Calculated properties

- wurtzite GaN, Hg(Ga), charge 0, spin 1/2, about Cs symmetry, nucleus: Ga with 4 N at 1.92 to 1.95 Å, 4.79 Å from the atom with the most spin, mean of 2 alike: DD-PBE0 on HSE06 geometries (remark: the isotropic part lacks core polarization) ⁶⁹Ga isotropic hyperfine coupling -9.95 MHz, anisotropic part (A∥ − a_iso)/2 of the ⁶⁹Ga hyperfine interaction 0.81 MHz
- beta-Ga2O3 (C2/m), Be on Ga's site next to Sn on Ga's site, charge +1, spin 1/2, on the Ga site with 4 O at a mean 1.84 Å and the Ga site with 6 O at a mean 2.00 Å, about Cs symmetry, nucleus: Ga with 4 O at 1.83 to 1.88 Å, 3.36 Å from the atom with the most spin, mean of 2 alike: PBEsol on HSE06 geometries (remark: the isotropic part lacks core polarization) ⁶⁹Ga isotropic hyperfine coupling -11.1 MHz, anisotropic part (A∥ − a_iso)/2 of the ⁶⁹Ga hyperfine interaction 0.28 MHz